Computed values

## aluminum antimonide (AlSb), point defect Mn_i
HSE06 results
remark: the guest may have taken a host atom's site
nearest-neighbour Mn–Al distance, charge state -1: 2.51 Å

## ordered AlSb0.75As0.25 (space group #215), point defect Mn_i, alloy with ordered site occupancies
DD-RSH-CAM results
nearest-neighbour Mn–Al distance, charge state +2: 2.85 Å
nearest-neighbour Mn–Al distance, charge state +1: 2.87 Å
nearest-neighbour Mn–Al distance, charge state 0: 2.91 Å